Calculations on NiRh4 [R-3m, #166] with DFT-PBEsol yield an E_f of 0.03 eV/atom.
Calculations on InNi6Zn [P-6m2, #187] with RPA@PBEsol (remark: doubtful: it includes the strain energy of another functional's geometry) yield an E_f of -0.07 eV/atom.
Calculations on Ba3Ge2Pb2Zn2 [Cm, #8] with DFT-HSE06 yield an E_f of -0.52 eV/atom.
Calculations on Ga4NbSe8 [C2/m, #12] with DFT-PBEsol yield an E_f of -0.49 eV/atom.
Calculations on PdSc2Zn [Fm-3m, #225] with DFT-PBEsol yield an E_f of -0.62 eV/atom.
Calculations on MnV [Imma, #74] with DFT-r2SCAN yield an E_f of -0.05 eV/atom.
With SOGGA, we obtain for SrAu4Bi4 [I4/m] (remark: doubtful: it includes the strain energy of another functional's geometry) an E_f of -0.21 eV/atom.
With DFT-PBEsol, we obtain for Cu2NiTa [Pmmn, #59] an E_f of -0.07 eV/atom.
Calculations on CoPtRu5W5 [Imm2, #44] with DFT-r2SCAN yield an E_f of 0.05 eV/atom.
Calculations on Ir2V3 [P4/mmm, #123] with DFT (LDA) (remark: doubtful: it includes the strain energy of another functional's geometry) yield an E_f of -0.41 eV/atom.
Calculations on PbYZn [P63/mmc, #194] with PET-OMAD-S (machine-learned potential) yield an E_f of -0.48 eV/atom.
With optB88-vdW, we obtain for AlNbZn2 [P4/mmm, #123] an E_f of -0.31 eV/atom.